[HSE12] Ag₂HfCl₆, nanosheet: theoretical widest DOS gap near the Fermi level E_F = 4.563 eV, theoretical HOMO-LUMO gap = 4.563 eV
[PBEsol] PtPd3 (space group I4/mmm), neutral H interstitial, 32-atom cell, Pd-rich: ΔE_f = -0.14 eV
[HSE06] In₂NAs(110) surface (space group Pmc2₁), 13.5 Å thick: electron affinity χ = 4.60 eV
[r2SCAN] Al₂Se₂S (space group P1): directionally averaged hole effective mass (harmonic mean) = 1.029 mₑ, formation energy referenced to the Imm2 phases of Al₂S₃ and Al₂Se₃ = 5.299 meV atom⁻¹
[PBEsol] SrAuBi(110) surface (space group F-43m), 12.5 Å thick: mean distance to the closest neighbouring atom = 2.958 Å, geometric slab thickness excluding atomic radii = 10.82 Å, shortest interatomic contact = 2.773 Å
[HSE06] VPt(101) surface (space group P4/mmm), 6.6 Å thick: work function = 4.96 eV
[HSE06] HfNbCoSi2 (space group C2/m), (010) surface, 5.7 Å film (remark: doubtful: it includes the strain energy of another functional's geometry): γ_surf = 2.73 J/m2
[HSE06] Zr₂AgAuZn₄ (space group Amm2): theoretical E_gap = 0.00 eV
[PBEsol] BaIrRhCu (space group R3m), neutral copper monovacancy (V_{Cu}), 32-atom supercell (remark: doubtful): M_tot per cell = 5.342 μ_B
[r2SCAN] LaSe2 (space group P21/c), Bi substituting for Se (next to 1 Se), 1 in 16 (remark: doubtful): M_tot per cell = 0.110 μ_B, largest single-site spin moment (m_max) = 0.025 μ_B
[r2SCAN] SrMnGa₂Ge (space group P2/m), silicon at the gallium position (Si_{Ga}), 1/12 substitution (remark: doubtful): lattice parameter along the a axis = 4.701 Å, b-axis lattice constant = 4.714 Å, cell parameter along the c axis = 4.700 Å, mean distance between the dopant and its 2 nearest neighbours = 2.258 Å, per-atom volume change ΔV/V_0 = -0.792 %
[r2SCAN] Rb₂LiInF₆ (space group Fm-3m), calcium at the rubidium position (Ca_{Rb}), 1/8 substitution: M_tot per cell = 1 μ_B
[PET-OMat-S+D3(BJ) (machine-learned potential)] HfTiNiSi2 (space group I-4m2), (100) surface, 9.5 Å film: γ_surf = 2.32 J/m2
[HSE06] FeCo₂Al₃(101) surface (space group P4/mmm), 10.7 Å thick: theoretical E_gap = 0.00 eV
[r2SCAN+rVV10] La₂Ni₂Ga(010) surface (space group C2/c), 11.0 Å thick: work function = 3.06 eV
[PBEsol] InSn(110) surface (space group I4₁/amd), 6.9 Å thick: electronic DOS in a window of about ±0.2 eV centered on the Fermi energy = 0.409 states/eV per atom
[LDA] V₃Se₂S₂ (space group Cm) (remark: doubtful: it includes the strain energy of another functional's geometry): formation energy referenced to the C2/m phases of V₃Se₄ and V₃S₄ = 8.804 meV atom⁻¹
[BEEF-vdW] HfTiC₂ (space group R3m), nitrogen at the carbon position (N_{C}) (site 8 of 8), with 12.5% nitrogen: electronic DOS in a window of about ±0.4 eV centered on the Fermi energy = 0.181 states/eV per atom
[HSE06] Al₂BP₂As (space group I-4m2): theoretical E_gap = 1.48 eV
[WC] Ag4Ge2S4TeSe (space group Cm) (remark: doubtful: it includes the strain energy of another functional's geometry): formation energy from the elements = -0.16 eV atom⁻¹
[HSE06] Mg₆Sn₅Bi (space group C2/m), zinc at the tin position (Zn_{Sn}) (site 3 of 3), 1/10 substitution: electronic DOS in a window of about ±0.4 eV centered on the Fermi energy = 0.338 states/eV per atom
[PBEsol+DMFT] Fe₇Ni (space group P4/mmm), ruthenium at the iron position (Ru_{Fe}) (site 2 of 3), 1/28 substitution: maximum PM-phase persistent d-shell moment = 1.006 μ_B, largest instantaneous d-shell magnetic moment = 2.050 μ_B
[HSE06] FrCdP(101) surface (space group P4/nmm), 8.0 Å thick: γ_surf = 0.37 J/m2
[PET-MAD-S 1.6 (machine-learned potential)] RaPtBr₂Cl₄ (space group C2): mean atomic volume = 29.2 Å³/atom
[PET-OMat-S (machine-learned potential)] TaVSi (space group Pnma): mean atomic volume = 14.7 Å³/atom
[HSE03] Ta₃Nb₂Fe (space group Cmmm), neutral tantalum-on-niobium antisite defect (Ta_{Nb}), 24-atom supercell: electronic DOS in a window of about ±0.4 eV centered on the Fermi energy = 0.990 states/eV per atom, electron spin polarization in an energy window around E_F = 2.66 %, largest single-site spin moment (m_max) = 2.861 μ_B
[r2SCAN+rVV10] Mn4AuC2As (space group P-6m2): electronic DOS in a window of about ±0.2 eV centered on the Fermi energy = 0.385 states/eV per atom, electron spin polarization in an energy window around E_F = -6.85 %, largest single-site spin moment (m_max) = 2.745 μ_B
[r2SCAN+rVV10] strontium tin oxide (space group R-3c), lead at the tin position (Pb_{Sn}), 1/8 substitution: theoretical widest DOS gap near the Fermi level E_F = 2.221 eV, theoretical HOMO-LUMO gap = 2.221 eV; vs lab value: undoped SrSnO3 (Pnma): band gap 3.93 eV
[r2SCAN] Rh₅Cu(010) surface (space group C2/m), 7.5 Å thick: mean distance to the closest neighbouring atom = 2.598 Å, geometric slab thickness excluding atomic radii = 5.565 Å, shortest interatomic contact = 2.589 Å
[PBEsol+DMFT] KMnSbI₆(11-20) surface (space group P312), 3.8 Å thick: maximum PM-phase persistent d-shell moment = 4.858 μ_B, largest instantaneous d-shell magnetic moment = 4.872 μ_B
[rVV10] Sb₂SnSe₅ (space group P1), neutral selenium monovacancy (V_{Se}) (site 1 of 5), 32-atom supercell, elemental reference states: ΔE_f = 1.06 eV
[r2SCAN] YRh2Bi2 (space group Pmmn), (010) surface, 4.7 Å film: work function = 3.48 eV